Computed values

1. I-42d ZnSnP2(110)/P-4m2 AlGaAs2(100) [zincblende (110)]: r2SCAN+rVV10 work of separation 1.97 J/m², shortest distance across 2.35 Å, interface dipole 0.11 eV
2. Pnma Cr3C2(100) on R3m InSe(0001): r2SCAN+rVV10 (remark: this method failed a lab check: work of separation) work of separation 1.60 J/m²